Bi2ScSbTe6 [Cm] by PET-MAD-S 1.6+D3(BJ) (machine-learned potential) → heat of formation -0.54 eV per atom